{"formula": "BMe3 adsorbed on bare Si(100), with buckled dimers (p(2×2))", "case": "coverage 0.85 per nm², reacted: split into BC2H6 (on Si) and CH3 (on Si), 1 B-C bond opened", "xc": "rev-vdW-DF2//r2SCAN+rVV10", "remark": "the same calculation in r2SCAN+rVV10 missed its lab check; other products may be lower", "reactive adsorption energy from the gas (negative if exothermic) [eV]": -1.93}
{"formula": "amorphous phase of In-Ga-Zn-O with 1:1:4 cation stoichiometry", "case": "O atom (neighbours Zn at 1.91 Å (which has 3 O), Zn at 1.96 Å (4 O), Zn at 1.98 Å (4 O), Zn at 2.02 Å (4 O); 2.9 Å from the defect) at an O vacancy (charge +2; the missing O was bonded to 1 In, 1 Ga and 1 Zn; nearest metals In at 2.2 Å, Zn at 2.3 Å, Ga at 2.8 Å, Zn at 3.1 Å and Zn at 3.4 Å)", "xc": "LAK on r2SCAN geometries", "remark": "such values missed their lab check; a learned potential made the glass; the sign means little, as η is near 1", "quadrupole coupling C_Q of ¹⁷O [MHz]": -1.17, "field-gradient asymmetry η": 0.90}
{"formula": "pseudomorphic Ir on Mo(110)", "xc": "r2SCAN+rVV10", "remark": "this method missed its lab check on wetting", "energy per atom to add monolayer 1 from the unstrained bulk metal (negative if it wets) [eV]": -0.39, "energy per atom to add monolayer 2 from the unstrained bulk metal [eV]": 0.59, "energy per atom to add monolayer 3 from the unstrained bulk metal [eV]": 0.28, "change in surface energy from the first monolayer, against the bulk metal [J/m²]": -0.89, "binding energy per atom of the first monolayer against free atoms (positive if bound) [eV]": 7.97, "energy per atom to bury the first monolayer under the substrate's top layer [eV]": 0.42}
{"formula": "polar Pca2₁ ZrO2 with cation-site fractions of 3.12% La and 3.12% Ta", "case": "σ = 0, Zr30LaTaO64 SQS (one configuration), monodomain, direction 1 = longest axis, direction 3 = +P defined from the fluorite structure", "xc": "r2SCAN+rVV10", "remark": "not checked against measurements", "piezoelectric constant e33 [C/m²]": -1.82, "piezoelectric constant e31 [C/m²]": -1.93, "piezoelectric constant e32 [C/m²]": -1.91, "piezoelectric constant e15 [C/m²]": -0.27, "piezoelectric constant e24 [C/m²]": 0.77}
{"formula": "surface reaction CH3C(O)CHC(CH2)O_ads → CH2C(O)CHC(CH2)O_ads + H_ads on single-crystal Rh(211)", "xc": "r2SCAN+rVV10//rev-vdW-DF2", "remark": "not checked against measurements; the slab's lower magnetic state isn't used", "reaction energy (each species adsorbed separately) [eV]": -0.37}
{"formula": "palladium silicide", "sg": "P-62m", "case": "freestanding NW (wire axis ∥ [0001], D = 0.56 nm), 6 atoms/cell, cell formula Pd4Si2", "xc": "RPBE on rescaled r2SCAN geometries", "remark": "partly reconstructed from the ideal cut", "density of states at the Fermi level [states/(eV atom)]": 0.629}
{"formula": "the gas-phase reaction Ru(C2H5)Cp(CO)2 → RuHCp(CO)2 + C2H4", "xc": "ωB97M-V//PBE0-D3(BJ)", "remark": "not checked against measurements", "reaction enthalpy at 298 K [kJ/mol]": 57.8}
{"formula": "gas-phase dissociation TiMeF → TiF + CH3", "xc": "ωB97M-V//ωB97X-D3(BJ)", "remark": "not checked against measurements", "bond dissociation energy at 0 K [eV]": 2.76}
{"formula": "fluorinated monoclinic HfO2(-111), with 18.3 F per nm²", "case": "In atom (in C2H6In; bonded to 2 C, and to 2 F of the surface) of reacted InMe3 (split into C2H6In (on F) and CH3 (on Hf)), coverage 0.76 per nm²", "xc": "r2SCAN on r2SCAN+rVV10 geometries", "remark": "the surface is metastable, as it has a lower form; other products may be lower", "Bader charge of In (ground state) [e]": 1.41, "Bader charge of In (with the core hole, counting its charge) [e]": 1.84, "adsorbate's gain of Bader electrons with the core hole (which overstates the charge transfer)": 0.15}
{"formula": "free-standing TiO2(101) thin film (rutile, P42/mnm, 6 cation layers)", "case": "7 adsorbed H2O per face in a 2×1 cell (50 Å²)", "xc": "r2SCAN+rVV10", "remark": "not checked against measurements; some molecules are loosely bound and turn easily; sensitive to the arrangement of H", "mean cation Bader charge in cation layer 1 (counted from the face with the higher vacuum level) [e]": 2.35, "mean cation Bader charge in cation layer 2 (counted from the face with the higher vacuum level) [e]": 2.36, "mean cation Bader charge in cation layer 3 (counted from the face with the higher vacuum level) [e]": 2.37, "mean cation Bader charge in cation layer 4 (counted from the face with the higher vacuum level) [e]": 2.37, "mean cation Bader charge in cation layer 5 (counted from the face with the higher vacuum level) [e]": 2.37, "mean cation Bader charge in cation layer 6 (counted from the face with the higher vacuum level) [e]": 2.36}
{"formula": "gadolinium-doped wurtzite AlN (33.3% of cation sites)", "case": "(0001) film, equibiaxial strain +3%, one SQS realization, cell contents Al32Gd16N48", "xc": "r2SCAN+rVV10", "remark": "this method missed its lab check", "optical permittivity perpendicular to c": 5.46, "optical permittivity along c": 5.50}
{"formula": "B1-phase AlN with In occupying 4.17% of cation sites", "case": "cell and ions relaxed to zero stress, single Al46In2N48 SQS cell", "xc": "HSE06 on r2SCAN+rVV10 geometries", "remark": "not checked against measurements", "highest filled level relative to the wurtzite phase's (aligned at the anions) [eV]": 0.81, "lowest empty level relative to the wurtzite phase's (aligned at the anions) [eV]": 1.41}